First-principles data

hexagonal Se₄VW (space group P-6m2), neutral v_Se defect (next to 3 W), supercell size: 24 atoms / PBE+D3(BJ) / electronic density of states near the Fermi level (within about 0.4 eV): 0.341 states/eV per atom / spin polarization near the Fermi level: -23.96 % / total magnetic moment per cell: 3.484 Bohr magnetons / maximum spin magnetic moment on a single atom: 0.853 Bohr magnetons
C15 Co₂Ta (space group Fd-3m) / RPBE / electronic density of states near the Fermi level (within about 0.4 eV): 1.440 states/eV per atom / spin polarization near the Fermi level: -13.97 % / maximum spin magnetic moment on a single atom: 0.361 Bohr magnetons
hexagonal zirconium tribromide (space group P6₃/mcm), Hf_Zr defect, substituted fraction x = 1/6 / PBE+D3(BJ) / electronic density of states near the Fermi level (within about 0.4 eV): 0.301 states/eV per atom
trigonal CuNiS₂ (space group P3m1) / r2SCAN / electronic density of states near the Fermi level (within about 0.4 eV): 0.501 states/eV per atom
pyrite-type platinum diantimonide (space group Pa-3) / PBE / electronic density of states near the Fermi level (within about 0.4 eV): 0.158 states/eV per atom
CuSnO2 (space group P4/nmm) / optB88-vdW / electronic density of states near the Fermi level (within about 0.4 eV): 0.301 states/eV per atom
orthorhombic Al₈CoCuPt₂ (space group Cmmm) / AM05 / electronic density of states near the Fermi level (within about 0.4 eV): 0.451 states/eV per atom
trigonal C₂SiW (space group P3m1), neutral Si_C defect (next to 4 Si), supercell size: 32 atoms / PBEsol / electronic density of states near the Fermi level (within about 0.4 eV): 0.329 states/eV per atom
trigonal ordered NbS₁.₅Se₀.₅ (space group P3m1), neutral V_S defect (site 3 of 3), supercell size: 24 atoms / PBE+D3(BJ) / electronic density of states near the Fermi level (within about 0.4 eV): 0.580 states/eV per atom
V3Co (space group Pm-3n) / PBE / electronic density of states near the Fermi level (within about 0.4 eV): 0.982 states/eV per atom
trigonal PtS₄Ti (space group P-3m1) / GFN1-xTB (tight binding) (remark: doubtful: it relaxed to a cell whose proportions differ from the given one's by over 8%) / electronic density of states near the Fermi level (within about 0.4 eV): 0.565 states/eV per atom
Se (space group Pbam), I substituting for Se, 12.5% I / PBEsol+SOC (remark: doubtful) / electronic density of states near the Fermi level (within about 0.4 eV): 0.381 states/eV per atom
cubic Ag₃Zn (space group Pm-3m) / revPBE+D3(BJ) / electronic density of states near the Fermi level (within about 0.4 eV): 0.270 states/eV per atom
monoclinic ordered Sn₀.₁Ge₀.₇Si₀.₂ (space group Cm), neutral Ge_Sn defect, supercell size: 40 atoms / SCAN / electronic density of states near the Fermi level (within about 0.4 eV): 0.038 states/eV per atom
Co2Cu (space group P2/m) / r2SCAN / electronic density of states near the Fermi level (within about 0.4 eV): 0.768 states/eV per atom / spin polarization near the Fermi level: -65.03 % / maximum spin magnetic moment on a single atom: 1.936 Bohr magnetons
monoclinic Hf₂N₃Ti (space group C2/m) / WC / electronic density of states near the Fermi level (within about 0.4 eV): 0.367 states/eV per atom